| Crystal | Space group | System | Theory | Remark | Result |
|---|---|---|---|---|---|
| Fe-Co compound Fe7Co | Pmmm | Ga atom occupying a Co lattice site (Ga_{Co}), 1 in 4 | DFT (PBEsol) | - | density of states within about 0.4 eV of the Fermi energy 0.876 states/eV per atom; spin polarization near EF 19.09 %; net spin magnetization integrated over the cell 67.44 Bohr magnetons; maximum local spin moment 2.409 Bohr magnetons |
| MnAl12 | Im-3 | - | r²SCAN-L | - | density of states within about 0.4 eV of the Fermi energy 0.295 states/eV per atom |
| calcium ruthenium trioxide | P6322 | - | DFT (r2SCAN) | - | density of states within about 0.4 eV of the Fermi energy 0.566 states/eV per atom; Voigt–Reuss–Hill shear modulus 55.93 GPa; modulus of elasticity (Hill average) 145.1 GPa; second-order elastic constant C11 157.2 GPa; second-order elastic constant C12 85.38 GPa; second-order elastic constant C13 65.47 GPa |
| beta-WB | Cmcm | Ag substituting for W, 1 in 14 | DFT (r2SCAN) | - | density of states within about 0.4 eV of the Fermi energy 0.346 states/eV per atom |
| Mg6IrBi2 | P31m | - | r²SCAN+rVV10 | - | density of states within about 0.4 eV of the Fermi energy 0.352 states/eV per atom |
| SbTe5 | P2/m | P atom occupying a Sb lattice site (P_{Sb}), 1 in 4 | DFT (PBEsol) | doubtful: it relaxed to a cell whose proportions differ from the given one's by over 8% | density of states within about 0.4 eV of the Fermi energy 0.476 states/eV per atom |
| RuRhAlSi (ruthenium rhodium aluminum silicide) | F-43m | neutral Al-on-Si antisite (Al_{Si}), 32-atom cell | vdW-DF-cx | - | density of states within about 0.4 eV of the Fermi energy 0.279 states/eV per atom |
| W-Al compound WAl12 | Im-3 | Sn atom occupying an Al lattice site (Sn_{Al}), 1 in 24 | AM05 | - | density of states within about 0.4 eV of the Fermi energy 0.315 states/eV per atom |
| Pt-Ni-Cu compound PtNiCu2 | I4/mmm | Pd atom occupying a Ni lattice site (Pd_{Ni}), 1 in 8 | HISS | - | density of states within about 0.4 eV of the Fermi energy 0.234 states/eV per atom; spin polarization near EF -6.08 %; net spin magnetization integrated over the cell 7.203 Bohr magnetons; maximum local spin moment 0.979 Bohr magnetons |
| Ag2Al3AuLa12Zn6 | C2/m | - | hybrid DFT (HSE06) | - | density of states within about 0.4 eV of the Fermi energy 0.735 states/eV per atom |
| SnGe5 (tin germanide) | Pmm2 | P atom occupying a Ge lattice site (P_{Ge}) (site 4 of 7), 1 in 20 | r²SCAN+SOC | - | density of states within about 0.4 eV of the Fermi energy 0.158 states/eV per atom |
| 3C-silver | - | In substitutional (In_{Ag}), 1 in 27 | r²SCAN+SOC | doubtful | density of states within about 0.4 eV of the Fermi energy 0.305 states/eV per atom |